| Crystal | Case | Functional | Remark | Shortest edge of the pseudocubic cell [Å] | Middle edge of the pseudocubic cell [Å] | Longest edge of the pseudocubic cell [Å] |
|---|---|---|---|---|---|---|
| antipolar orthorhombic Pbca ZrO2 with cation fractions of 12.5% gadolinium and 12.5% niobium | stress-free, one quasi-random Zr24Gd4Nb4O64 cell | PBEsol | not checked against measurements | 5.046 | 5.099 | 5.262 |
| monoclinic HfO2, space group P21/c, with Ti substituted on 6.25% of the cation sublattice | clamped to the polar phase's (001) plane at +1% biaxial strain, in its own lowest orientation, one quasi-random Hf30Ti2O64 cell | LDA | not checked against measurements | 5.008 | 5.157 | 5.222 |
| Si-doped t-ZrO2 (P42/nmc) with 3.12% cation substitution and 1.56% of O sites vacant, the vacancies left uncompensated | stress-free, one quasi-random Zr31SiO63 cell | r2SCAN+rVV10 | not checked against measurements | 5.073 | 5.073 | 5.179 |
| P21/c monoclinic phase of HfO2 with Y dopants at 6.25% of cation sites and charge-neutralizing O vacancies at 1.56% of sites | clamped to the polar phase's (001) plane at -1% biaxial strain, in its own lowest orientation, one quasi-random Hf30Y2O63 cell | r2SCAN+rVV10 | not checked against measurements | 4.984 | 5.192 | 5.305 |